Compound; Space group; Functional; Remark; Energy of mixing from Co5NiAl2 and Co5PtAl2 in the Amm2 structure [meV/atom]
Co10NiPtAl4; Imm2; r2SCAN; doubtful: it includes the strain energy of another functional's geometry; 0.586